{"formula": "Co2In2Ga", "sg": "Immm", "xc": "DFT (r2SCAN)", "color coordinate L*": 76, "a*": 0.00, "yellowness (b*)": 3, "C*": 3}
{"formula": "Zr2Ni3AgAl2", "sg": "P3m1", "xc": "DFT (r2SCAN)", "color coordinate L*": 75, "a*": -4, "yellowness (b*)": 0.00, "C*": 4}
{"formula": "LaCu2Si", "sg": "R-3m", "xc": "DFT (r2SCAN)", "color coordinate L*": 77, "a*": -4, "yellowness (b*)": 9, "C*": 10}
{"formula": "Ca6GaSn2", "sg": "P-62m", "xc": "DFT (r2SCAN)", "color coordinate L*": 81, "a*": -6, "yellowness (b*)": 19, "C*": 20}
{"formula": "Nb10Si6C", "sg": "P-31m", "xc": "DFT (r2SCAN)", "color coordinate L*": 78, "a*": 3, "yellowness (b*)": 4, "C*": 5}
{"formula": "Sr3Pt2Zn3", "sg": "Cmcm", "xc": "DFT (r2SCAN)", "color coordinate L*": 77, "a*": -1, "yellowness (b*)": -2, "C*": 2}
{"formula": "HfZrNi2", "sg": "Amm2", "xc": "DFT (r2SCAN)", "color coordinate L*": 78, "a*": -1, "yellowness (b*)": 4, "C*": 4}
{"formula": "Pd4AuSb", "sg": "C2/m", "xc": "DFT (r2SCAN)", "color coordinate L*": 81, "a*": 1, "yellowness (b*)": 7, "C*": 7}